According to r2SCAN, Zr3TeO8 (space group Pca2_1) has a volume of 12.6 Å3/atom.